Task: estimate the the study of adsorption in HSE06 (starting from r2SCAN+rVV10's structures) result for ZnTe(110) surface (slab: large).
Answer: CO adsorption energy (HSE06) -0.18 eV

Q: What does the study of adsorption in HSE06 (starting from r2SCAN+rVV10's structures) give for the (130) surface of CsCuHfS3 (Cmcm) (slab: large)?
A: The CO adsorption energy (HSE06) is -0.52 eV.

Task: estimate the the study of adsorption in HSE06 (starting from r2SCAN's structures) result for the (131) surface of Mg3HfTi2N6 (C2/m) (slab: large).
Answer: CO adsorption energy (HSE06) -0.99 eV

Q: What does the study of adsorption in HSE06 (starting from r2SCAN's structures) give for Sc2Te3(101) surface (C2/c, no. 15)?
A: The CO adsorption energy (HSE06) is -0.65 eV.

Q: What does the study of adsorption in HSE06 (starting from r2SCAN+rVV10's structures) give for ZrSnS3(001) surface (Pnma, no. 62)?
A: The CO adsorption energy (HSE06) is 0.00 eV.

Q: What does the study of adsorption in HSE06 (starting from r2SCAN's structures) give for BeZnSi2As4(102) surface (C2, no. 5)?
A: The CO adsorption energy (HSE06) is -0.75 eV.

Q: What does the study of adsorption in HSE06 (starting from r2SCAN+rVV10's structures) give for CoSbS(010) surface (Pca21, no. 29) (slab: large)?
A: The CO adsorption energy (HSE06) is -1.43 eV.

Task: estimate the the study of adsorption in HSE06 (starting from r2SCAN's structures) result for CuZn2AlSe4(101) surface (I-42m, no. 121) (slab: large).
Answer: CO adsorption energy (HSE06) -0.61 eV

Q: What does the study of adsorption in HSE06 (starting from r2SCAN's structures) give for YBi2CuO4Br2(001) surface (I-4m2, no. 119) (slab: large)?
A: The CO adsorption energy (HSE06) is -0.84 eV.

Q: What does the study of adsorption in HSE06 (starting from r2SCAN's structures) give for the (0001) surface of Ca2BeZn3P4 (P-3m1)?
A: The CO adsorption energy (HSE06) is -0.61 eV.

Task: estimate the the study of adsorption in HSE06 (starting from r2SCAN's structures) result for Ag2MnWO6(0001) surface (P-31c, no. 163) (slab: large).
Answer: CO adsorption energy (HSE06) -0.70 eV

Q: What does the study of adsorption in HSE06 (starting from r2SCAN's structures) give for CuGaSiTe4(100) surface (I-4, no. 82) (slab: large)?
A: The CO adsorption energy (HSE06) is -0.59 eV.

Task: estimate the the study of adsorption in HSE06 (starting from r2SCAN's structures) result for the (100) surface of half-Heusler ZrNiSn (F-43m) (slab: large).
Answer: CO adsorption energy (HSE06) -1.81 eV

Task: estimate the the study of adsorption in HSE06 (starting from r2SCAN's structures) result for Mo3Au2N2(0001) surface (P-3m1, no. 164).
Answer: CO adsorption energy (HSE06) -0.23 eV

Task: estimate the the study of adsorption in HSE06 (starting from r2SCAN's structures) result for tetragonal PdS(121) surface (slab: large).
Answer: CO adsorption energy (HSE06) -1.24 eV

Task: estimate the the study of adsorption in HSE06 (starting from r2SCAN's structures) result for Y3AgF10(111) surface (Fm-3m, no. 225).
Answer: CO adsorption energy (HSE06) -0.65 eV

Q: What does the study of adsorption in HSE06 (starting from r2SCAN's structures) give for the (100) surface of PdGaOsAsTe2 (P21/c) (slab: large)?
A: The CO adsorption energy (HSE06) is -0.67 eV.

Task: estimate the the study of adsorption in HSE06 (starting from r2SCAN+rVV10's structures) result for PdSnS(010) surface (Pca21, no. 29) (slab: large).
Answer: CO adsorption energy (HSE06) -0.62 eV

Q: What does the study of adsorption in HSE06 (starting from r2SCAN's structures) give for ZnAlCrS4(11-20) surface (P3m1, no. 156)?
A: The CO adsorption energy (HSE06) is -0.93 eV.

Q: What does the study of adsorption in HSE06 (starting from r2SCAN's structures) give for NaBaAgSiO4(001) surface (P-421m, no. 113) (slab: large)?
A: The CO adsorption energy (HSE06) is -0.77 eV.

Q: What does the study of adsorption in HSE06 (starting from r2SCAN+rVV10's structures) give for the (01-12) surface of delafossite AgAlO2 (R-3m) (slab: large)?
A: The CO adsorption energy (HSE06) is -0.19 eV.

Q: What does the study of adsorption in HSE06 (starting from r2SCAN+rVV10's structures) give for AgInHfS4(110) surface (P4122, no. 91) (slab: large)?
A: The CO adsorption energy (HSE06) is -0.57 eV.

Q: What does the study of adsorption in HSE06 (starting from r2SCAN's structures) give for Ba4Pd2HfO8(001) surface (Immm, no. 71) (slab: large)?
A: The CO adsorption energy (HSE06) is -0.64 eV.

Task: estimate the the study of adsorption in HSE06 (starting from r2SCAN+rVV10's structures) result for Zn2BeTe3(100) surface (Imm2, no. 44).
Answer: CO adsorption energy (HSE06) -0.20 eV

Task: estimate the the study of adsorption in HSE06 (starting from r2SCAN's structures) result for CuSi2P3(010) surface (Cc, no. 9) (slab: large).
Answer: CO adsorption energy (HSE06) -0.55 eV

Q: What does the study of adsorption in HSE06 (starting from r2SCAN's structures) give for the (0001) surface of Y3Pt8Al19 (P63/mmc)?
A: The CO adsorption energy (HSE06) is -0.84 eV.

Task: estimate the the study of adsorption in HSE06 (starting from r2SCAN+rVV10's structures) result for PdRuSi2Te2(100) surface (P21/c, no. 14) (slab: large).
Answer: CO adsorption energy (HSE06) -0.41 eV

Q: What does the study of adsorption in HSE06 (starting from r2SCAN's structures) give for LiCuZnSiS4(100) surface (I-4, no. 82) (slab: large)?
A: The CO adsorption energy (HSE06) is -0.43 eV.

Task: estimate the the study of adsorption in HSE06 (starting from r2SCAN's structures) result for BiCuMg2W4O16(010) surface (P2/c, no. 13) (slab: large).
Answer: CO adsorption energy (HSE06) -0.44 eV

Task: estimate the the study of adsorption in HSE06 (starting from r2SCAN's structures) result for Li2IrO3(101) surface (C2/c, no. 15).
Answer: CO adsorption energy (HSE06) -2.08 eV

Task: estimate the the study of adsorption in HSE06 (starting from r2SCAN's structures) result for AgCuZnSiS4(010) surface (Pc, no. 7).
Answer: CO adsorption energy (HSE06) -0.45 eV

Task: estimate the the study of adsorption in HSE06 (starting from r2SCAN's structures) result for Ce2ThO6(110) surface (Immm, no. 71).
Answer: CO adsorption energy (HSE06) -0.20 eV